Simulation summary

Fe6AlGe in #187, without spin polarization / DFT (r2SCAN) / average volume per atom: 11.0 Å³ per atom
Pd2BiTe in #187, +1.2% uniaxial deformation along [1-100] / HISS / average volume per atom: 21.8 Å³ per atom
Ta2RuGe2 in #127 / HSE12 / average volume per atom: 15.7 Å³ per atom
KTlBa2Br6 in #146 / hybrid DFT (HSE06) / average volume per atom: 43.6 Å³ per atom
CaPt2GeSi in P4/nmm / hybrid DFT (HSE06) / average volume per atom: 18.1 Å³ per atom
ordered Si0.5Ge0.375Sn0.125 in #25 / DFT-LDA / average volume per atom: 22.0 Å³ per atom
AlAg3 in Pm-3m / TM / average volume per atom: 16.3 Å³ per atom
InLaAu2Zn2 in C2/m / SevenNet-l3i5 (machine-learned potential) / average volume per atom: 21.5 Å³ per atom
Zr2RuPt3Si4 in P-4m2, at 15 GPa / DFT (r2SCAN) / average volume per atom: 15.0 Å³ per atom
CuBeSe2 in #122, -1% uniaxial deformation along [110] / DFT (r2SCAN) / average volume per atom: 18.7 Å³ per atom
KTlZn2P2 in #164 / PET-OMat-S (machine-learned potential) / average volume per atom: 24.7 Å³ per atom
LiLaNiSi in F-43m / MACE-MPA-0 (machine-learned potential) / average volume per atom: 17.2 Å³ per atom